| crystal | system | method | remark | total ionisation cross section σ$_{ion}$ for 10 eV electrons [Å²] | total ionisation cross section σ$_{ion}$ for 12 eV electrons [Å²] | total ionisation cross section σ$_{ion}$ for 15 eV electrons [Å²] | total ionisation cross section σ$_{ion}$ for 20 eV electrons [Å²] | total ionisation cross section σ$_{ion}$ for 30 eV electrons [Å²] | total ionisation cross section σ$_{ion}$ for 50 eV electrons [Å²] |
|---|---|---|---|---|---|---|---|---|---|
| gaseous S2Cl2 | name: disulfur dichloride | binary-encounter-Bethe (BEB) theory on Hartree-Fock orbitals with an ωB97M-V threshold | not checked against measurements | 0.00580 | 0.484 | 1.85 | 4.89 | 8.95 | 12.1 |
| gaseous PtO | name: platinum monoxide | binary-encounter-Bethe (BEB) theory on Hartree-Fock orbitals with an ωB97M-V threshold | not checked against measurements; Hartree-Fock's electronic state may differ from DFT's | 0.0303 | 0.349 | 1.39 | 2.96 | 5.11 | 6.88 |
| gaseous Ta(O)H2 | name: dihydridooxotantalum | binary-encounter-Bethe (BEB) theory on Hartree-Fock orbitals with an ωB97M-V threshold | not checked against measurements; Hartree-Fock's electronic state may differ from DFT's | 0.147 | 0.344 | 1.19 | 2.92 | 5.01 | 6.50 |
| gaseous TaCl4(NC4H8) | name: tetrachloro(pyrrolidino)tantalum | binary-encounter-Bethe (BEB) theory on Hartree-Fock orbitals with an ωB97M-V threshold | not checked against measurements; Hartree-Fock's electronic state may differ from DFT's | 0.0678 | 0.392 | 2.66 | 8.84 | 17.7 | 25.1 |